Calculated properties

Calculations on an unsupported (101) nanosheet comprising 8 cationic layers of orthorhombic Pca21-ZrO2 (polarization along c, H2O adsorbed on both sides, 2 per side per 37 Å² surface cell) with PBEsol on r2SCAN+rVV10 geometries (remark: not checked against measurements; includes the effect of the field from its faces' net charge; it may have no barrier to the lower form; only metastable) yield a slab energy in excess of the bulk crystal and free H2O at 0 K, divided by the total area of both surfaces of 0.380 J/m2 and a relative energy ΔE taking the bulk m-phase (P21/c) and isolated H2O at 0 K as zero of 162.3 meV per cation. Calculations on a free-standing (110) slab of tetragonal (P42/nmc) HfO2 with 3 cation layers (pristine surface, indexed using lattice parameters 3.6, 3.6 and 5.2 Å) with r2SCAN on r2SCAN+rVV10 geometries (remark: not checked against measurements; the film left that phase as it relaxed, and what it became depends on the search) yield a surface excess energy per unit area relative to the parent crystal, averaged over both sides of 1.397 J/m2, an E_rel (reference: bulk monoclinic P21/c) of 903.3 meV per cation and a magnitude of the vacuum-level offset between the two faces of 0.01 eV. With PBEsol on r2SCAN+rVV10 geometries, we obtain for an unsupported (001) nanosheet comprising 2 cationic layers of orthorhombic Pca21-Hf0.5Zr0.5O2 (c is the polar axis, cation planes alternate between Hf and Zr, top and bottom surfaces each have 2 O replaced by 2 × 2 F per cell (26 Å²), face names follow the as-cut polarization) (remark: not checked against measurements; the film left that phase as it relaxed, and what it became depends on the search) a surface excess energy per unit area, averaged over the top and bottom surfaces and referenced to the crystal and free HF and H2O at 0 K of -1.343 J/m2, a ΔE vs. bulk m-phase (P21/c) and free HF and H2O at 0 K of -1052.2 meV per cation and a vacuum level of the positively polarized surface relative to the negatively polarized surface of 0.00 eV.